We ran PBEsol on r2SCAN geometries on an interstitial Ti atom in porous organosilicate glass (SiCOH) with two methyls per three Si atoms (charge +2, Fermi level at mid-gap, mean over cells' lowest sites) (remark: not checked against measurements; the glass is a bond-switching model) and found that its solution energy relative to bulk Ti is 2.89 eV and its formation energy with μ_Ti set to the energy of an isolated Ti atom is -2.94 eV. We ran rev-vdW-DF2 on the reaction AlH2(CH3)* → AlH2* + CH3* on Al/Cu-terminated η2-CuAl(001) (axes b < c < a) (remark: this method missed its lab check) and found that its activation energy from the adsorbed reactant is 0.77 eV and its TS energy vs. gas-phase reactant is -1.45 eV. When Si–N bond cleavage by aqueous OH⁻ in the silicon nitride cluster model Si(NH<sub>2</sub>)<sub>2</sub>F-NHSiH<sub>3</sub> (6 further explicit waters, etchant at 1 mol/L, associative path) is calculated with LC-ωPBE-D3(BJ)/SMD//B3LYP-D4 (remark: this method missed its lab check; in ωB97M-V/SMD it lies below a neighboring minimum, so is no barrier from that side), the TS3 free energy vs. free reactants (H transfer with Si-N bond rupture, 25 °C) is 5.7 kJ mol⁻¹. We ran DFT (r2SCAN) on aluminum on the indium sublattice at the In-core 90° Shockley partial dislocation in InP (F-43m) (Burgers vector 1/6⟨112⟩, line along ⟨110⟩, glide plane (111), core structure: glide set, with the double-period reconstruction, one defect per 16.7 Å of line) and found that its nearest-neighbor distance of Al at the dislocation core, charge state 0 is 2.37 angstrom, its Löwdin Q(Al), core site, charge state 0 is 0.41 e, its distance r from the core center, most stable site, charge state 0 is 4.5 angstrom and its percentage excess in Voronoi volume, in the pristine core, at its preferred site in charge state 0 is -3.7 %. When the Ni adatom adsorbed above the outer S atomic plane of free-standing monolayer Janus 2H-MoSSe is calculated with hybrid DFT (HSE06) (remark: such sites, shapes and spins missed their lab check), the μ<sub>spin</sub>, net, at charge +1 is 1 μ_B, the nearest-neighbor Ni–S distance in charge state +1 is 2.25 angstrom, the height of the Ni atom above the outermost atomic plane (q = +1) is 1.22 angstrom, the Bader partial charge on the Ni atom, cell charge +1 is 0.64 e, the μ<sub>spin</sub>, net, at charge 0 is 0.0 μ_B and the nearest-neighbor Ni–S distance in charge state 0 is 2.12 angstrom. We ran DFT (r2SCAN) on Cd on Ga's site next to a vacancy of P in zinc-blende GaP (F-43m) (charge -2) (remark: such values missed their lab check, which had only other elements; one k-point can split like atoms by about 0.3 eV) and found that its Ga 2p initial-state CLS (binding-energy scale, perfect-crystal reference) of one atom at a distance of 2.3 Å from the defect centre is -0.90 eV, its initial-state Ga 2p core-level binding-energy shift relative to the perfect crystal, averaged over 2 atoms 2.5 Å from the defect center is -0.09 eV, its P 2p initial-state CLS (binding-energy scale, perfect-crystal reference) of one atom at a distance of 3.1 Å from the defect centre is -0.87 eV, its initial-state P 2p core-level binding-energy shift relative to the perfect crystal, averaged over 2 atoms 3.2 Å from the defect center is -0.97 eV, its initial-state P 2p core-level binding-energy shift relative to the perfect crystal, averaged over 2 atoms 3.7 Å from the defect center is -0.43 eV and its initial-state P 2p core-level binding-energy shift relative to the perfect crystal, averaged over 2 atoms 3.9 Å from the defect center is -0.76 eV. We ran r2SCAN on HSE06 geometries on the P–vacancy pair in diamond-cubic Ge (at the measured lattice, charge -2, spin 1/2, about Cs symmetry, nucleus: P with 3 Ge at 2.38 Å, part of the defect, 3.62 Å from the atom with the most spin) (remark: probably depends on the cell's size; sensitive to the k-mesh; the isotropic part lacks core polarization) and found that its A<sub>iso</sub>(³¹P) is 1.83 MHz and its dipolar ³¹P hyperfine coupling T (A∥ = A<sub>iso</sub> + 2T) is 0.74 MHz. We ran HSE06 (relaxed in HSE06) + transition-state theory with r2SCAN prefactors on amorphous indium zinc oxide (In:Zn = 1:2 in atomic ratio) with interstitial hydrogen (156-atom sample no. 3) (remark: a learned potential made the glass; the activation energy is too high, to judge by measurements) and found that its Arrhenius E<sub>a</sub> of defect diffusivity D, charge +1, 100–400 °C is 1.10 eV and its log10 of the frequency factor D<sub>0</sub> for diffusion in cm²/s, charge +1, 100–400 °C is -1.6. We ran ωB97M-V//ωB97X-D3(BJ) on the protolytic cleavage of a ligand from Ti(CH<sub>3</sub>)Cl<sub>3</sub> by HN(CH<sub>3</sub>)<sub>2</sub> yielding Ti(N(CH<sub>3</sub>)<sub>2</sub>)(CH<sub>3</sub>)Cl<sub>2</sub> and HCl in the gas phase (remark: this method missed its lab check on transition metals' reaction enthalpies) and found that its Δ<sub>r</sub>H(298 K) is 46.5 kJ mol⁻¹, its reaction Gibbs energy Δ<sub>r</sub>G at 100 °C and 1 bar is 50.0 kJ mol⁻¹, its reaction Gibbs energy Δ<sub>r</sub>G at 200 °C and 1 bar is 51.2 kJ mol⁻¹, its reaction Gibbs energy Δ<sub>r</sub>G at 300 °C and 1 bar is 52.3 kJ mol⁻¹ and its reaction Gibbs energy Δ<sub>r</sub>G at 400 °C and 1 bar is 53.3 kJ mol⁻¹. We ran optB88-vdW//rev-vdW-DF2 on Hf(HF)NF₂ adsorbed on the Hf/N termination of HfN(100) (remark: the same calculation in rev-vdW-DF2 missed its lab check) and found that its ΔE<sub>f</sub> [Hf(s), HF(g), NH<sub>3</sub>(g), H<sub>2</sub>(g) reference] is -6.38 eV. When a Zn atom (bonded to 4 O; 2.60 Å from the defect) at interstitial H (charge -1; as a hydroxyl; nearest metals Zn at 2.5 Å, In at 2.5 Å, Zn at 2.5 Å, In at 2.6 Å and Zn at 2.6 Å) in amorphous InGaZnO4 (cooled at 3 K/ps) is calculated with DFT (r2SCAN) (remark: not checked against measurements; a learned potential made the glass; it may ionize in a larger cell; metals trap two of the electrons, and in HSE06 such forms are almost never as stable as charge +1; includes a lasting rearrangement of the glass; without the cell's charged background, about 0.2 eV higher per unit of positive charge; with the core hole its sign may differ), the initial-state Zn 1s core-level binding energy shift relative to the Zn average in the defect-free film is -0.06 eV and the initial-state Zn 1s core-level shift (CLS) from the same atom's binding energy in the pristine structure is -0.26 eV. When the band of the bend of CH bonded to two C and Hf (the 6th highest in wavenumber of 6 such; 2 modes per cell) at the reacting site after the step Si-H* + Hf(MeCp)2Me(OMe) → Si-Hf(MeCp)2(OMe)* + CH4 on Si(100)-(2×1)-H phase with all dimers doubly occupied as H–Si–Si–H (1.2 nm² cell) is calculated with rev-vdW-DF2 (remark: the product may have lower forms), the intensity-weighted band center in the harmonic approximation is 777 cm⁻¹. When the reaction Al(CH3CH(CH2)CH3)3* + CuCl* → Al(CH3CH(CH2)CH3)3Cl* + Cu* on Al/Cu-terminated θ-CuAl2(101) is calculated with r2SCAN+rVV10//rev-vdW-DF2 (remark: this method puts whole depositions too far uphill), the ΔE<sub>r</sub> (each adsorbed species calculated separately) is 0.05 eV. When substitutional Pd replacing one Si atom at a depth of 0.3 Å beneath the Si-terminated C49-TiSi<sub>2</sub>(021) surface (axes a < c < b) is calculated with r2SCAN+rVV10 on rescaled rev-vdW-DF2 geometries (remark: the same calculation in rev-vdW-DF2 missed its lab check on pure metals; the real surface would probably be partly covered by its own adatoms), the substitution energy E<sub>sub</sub> (Pd on the Si site, elemental solid reference states) is -0.33 eV and the ΔE<sub>seg</sub> (this site minus the equivalent site at 5.1 Å depth) is -0.42 eV. We ran PBEsol on rescaled r2SCAN geometries on a pair of substitutional titanium (replacing aluminum) and interstitial hydrogen atoms in AlRu (Pm-3m) (CsCl type structure, 108-site supercell, 3.47 Å apart, sharing 1 host neighbour, H beside 2 Ru and 2 Al) (remark: not checked against measurements) and found that its binding energy (positive for attraction) is 0.000 eV. We ran PBE0-D3(BJ)//ωB97X-D3(BJ) on the product complex of the gas-phase protolysis Nb(N(CH3)2)5 + CH3CH(CH3)OH → Nb(CH3CH(CH3)O)(N(CH3)2)4 + HN(CH3)2 (singlet) (remark: not checked against measurements) and found that its H<sub>rel</sub> (298 K, separated reactants as zero) is -94.3 kJ mol⁻¹. When the reaction NH3(g) → NH2* + H* (dissociative adsorption; NH2 goes to the Ga atom and H to the N atom) at two top atoms that face each other across a trough (bare Ga and bare N) on unpassivated clean GaN(10-10) surface (1.32 nm² cell) is calculated with r2SCAN+rVV10, the Bader atomic charge Q(Ga) of the reacting atom in the transition-state structure is 1.68 e and the Bader atomic charge Q(H) of the reacting atom in the transition-state structure is 0.51 e. We ran DFT (PBEsol) on α-In<sub>2</sub>Se<sub>3</sub>-type monolayer AlInTe<sub>3</sub> (Te-Al-Te-In-Te, bottom to top) (the polar form is the one with its fourfold metal below, in a form with sixfold metals and the middle anion off-centre, on the polar form's lattice) (remark: not checked against measurements; the gap closes away from the polar form, so it's sensitive to the k-mesh) and found that its energy relative to the polar phase is 6.64 meV per 5-atom cell. We ran DFT (r2SCAN) on cleavage through a sheet of interstitial O in the (111) plane of Ir (Fm-3m) (3.91 O per nm² or 1 per 4 primitive cells of the plane, neutral cell, cut between atomic planes 2.22 Å apart) (remark: not checked against measurements) and found that its change in relaxed ideal work of fracture per O atom (energy at the new surface minus that in the bulk, negative if embrittling) is -4.09 eV, its relative change in relaxed W<sub>sep</sub> vs. the pure crystal is -50.9 % and its Griffith work of fracture after relaxation (both fracture surfaces together) is 2.48 J/m2. When a substitutional Ti impurity at the Zr site next to a substitutional Y impurity at the Zr site in baddeleyite (ZrO<sub>2</sub>) (charge 0, spin 1/2, about C1 symmetry, nucleus: Y with 7 O at 2.16 to 2.47 Å, part of the defect, 4.61 Å from the atom with the most spin) is calculated with r2SCAN on HSE06 geometries (remark: a lower, rearranged state exists), the local spin population from Voronoi analysis is 0.004 electrons. We ran rev-vdW-DF2 on the band of the symmetric Si-C stretch of CH3 bonded to Si (mixed with the symmetric Si-O stretch of O bonded to two Si; one mode per cell) at the reacting site before the step O-SiMe3* + BCl3 → O-BCl2* + SiMe3Cl (earlier: SiMe3(NMe2) binds at O-H and loses NMe2 as HNMe2) on α-cristobalite SiO<sub>2</sub>(101) with a single-silanol density of 4.9 nm⁻² (1.6 nm² cell) (remark: not checked against measurements; less sure, as it couples to atoms that were held) and found that its IR intensity per cell with the field normal to the surface is 4.6 km/mol. When Ta migration by the interstitial mechanism in WN (Pm-3m) is calculated with optB86b-vdW on r2SCAN geometries (remark: not checked against measurements), the migration energy along [001] is 7.65 eV, the upper-bound activation energy for migration in three dimensions is 7.65 eV and the solution energy at the highest saddle point, relative to bulk Ta is 6.83 eV. When (V_O + H) near the interface of polar-oriented GaN with overlying SiO<sub>2</sub> (1.4 Å into the amorphous SiO2 from interface 2, the N face, (000-1), of GaN against SiO2) is calculated with HISS (remark: one site in one model; a metastable level in HSE06; its depth differs with its charge; the same calculation in HSE06 missed its lab check), the thermodynamic charge-state transition energy (0/-1) from the valence band top of GaN is 3.43 eV. When a substitutional N impurity at the O site next to a substitutional S impurity at the O site in β-Ga<sub>2</sub>O<sub>3</sub> (charge 0, spin 1/2, on the O site with 3 Ga at a mean 1.91 Å and the O site with 3 Ga at a mean 1.87 Å, about C1 symmetry, nucleus: Ga with 3 O at 1.84 to 1.87 Å and 1 N at 1.89 Å, 1.89 Å from the atom with the most spin) is calculated with hybrid DFT (HSE06) (remark: this charge is never the stable one), the C<sub>Q</sub>(⁶⁹Ga) is 15.2 MHz, the η is 0.81, the local spin population from Voronoi analysis is -0.001 electrons, the PAW-sphere s spin population of the atom is -0.007 electrons, the p-orbital spin population in the atom's PAW sphere is -0.009 electrons and the d-orbital spin population in the atom's PAW sphere is 0.009 electrons.